First-principles data

We ran DFT-HSE06 on Ca₃Zn₂Ga (P4/mmm) (+1% equibiaxial strain in (100)) and found that its average DOS within approximately ±0.2 eV of the Fermi level is 0.492 states/eV per atom, its strain energy is 0.972 meV/atom and its half-trace of the in-plane stress tensor (compression negative) is 0.523 GPa. When MnFe₃Au₂C₂ (Pm) is calculated with DFT-PBEsol, the net magnetic moment μ is 0.93 μB/atom. When AgHg₂InS₄ (I4̄2m) is calculated with DFT-HSE06, the average electron effective mass is 0.10 m_e. When Tl₂PdHgCl₆ (C2/m) ([001]–[010] shear strain: +1.5%) is calculated with B3PW91, the computed band gap is 3.19 eV. When Y2NiZnSi2 (Pmm2) (at 5 GPa) is calculated with DFT-PBEsol (remark: doubtful: it relaxed to a cell whose proportions differ from the given one's by over 8%), the lowest ω_opt(Γ) (< 0 if imaginary) is 122.5 1/cm. When BaY2O3 (C2/m) is calculated with DFT-r2SCAN, the formation energy is -3.01 eV/atom. When K₂TlCl₃ (Immm) (+0.5% equibiaxial strain in (100)) is calculated with DFT-r2SCAN (remark: without LO-TO splitting), the highest-frequency Γ mode without LO–TO splitting is 145 1/cm. We ran DFT (LDA) on PbSi3 (P3m1) (on the lattice of SnSi3) and found that its average DOS within approximately ±0.2 eV of the Fermi level is 0.192 states/eV per atom and its average Fermi velocity is 3.999 10⁵ m/s. When GeSi₂ (I4̄m2) (-3% equibiaxial strain in (001)) is calculated with DFT-PBEsol (remark: without LO-TO splitting), the highest-frequency Γ mode without LO–TO splitting is 493 1/cm. We ran DFT-HSE06 on In₂AlP₂Sb (P3m1) (in the In₂GaP₂Sb lattice) (remark: without LO-TO splitting) and found that its highest-frequency Γ mode without LO–TO splitting is 358 1/cm. We ran PET-OMat-S (machine-learned potential) on Ti₂TaLi (P4/mmm) (remark: doubtful: the cell is unstable against strain in DFT) and found that its C11 is 72.36 GPa, its C12 is 76.37 GPa, its C13 is 49.15 GPa, its C33 is 56.45 GPa and its C44 is 35.63 GPa. When Ag₃In (P6₃/mmc) (in the Pd₃In lattice) is calculated with DFT-r2SCAN, the computed band gap is 0.00 eV.